Computed values

LaRhPtAl₂ in P4/nmm
functional: PBEsol+DMFT
maximum PM-phase persistent d-shell moment: 0.019 μB
largest instantaneous d-shell moment m_inst: 1.139 μB
quasiparticle mass renormalisation: 1.012

SrAuP(100) slab in I4₁md, thickness t = 10.7 Å
functional: HISS+SOC
calculated VBM–CBM gap: 0.00 eV

diniobium carbide in P3̄m1, Y-on-Nb substitution, 1 out of 18
functional: vdW-DF-cx
remark: doubtful: it includes the strain energy of another functional's geometry
ΔE_sub: 1.41 eV

CsYbI₃(001) slab in Pnma, thickness t = 16.6 Å
functional: HSE06
remark: 4f levels left out
E_vac − E_CBM: 2.20 eV